Calculated properties

According to r2SCAN+rVV10, the reaction O-H* + SiH3(NiPr2) → O-SiH3* + HNiPr2 (first ligand exchange) on Si(111), with one OH on each top Si atom (1.15 nm² cell) has a shift in the cell's dipole toward the vacuum after the step and purge of any gaseous product, referenced to the pre-step surface of -0.04 e Å.